Calculated properties

crystal  space group  case  functional  remark  V/N [Å3/atom]
LiSi2  P-3m1, No. 164  -  DFT-PBE  -  18.5
MnCu3  Cmmm, No. 65  [010] axis strained uniaxially by +0.75%  SevenNet-0 (machine-learned potential)  not the ground state  12.4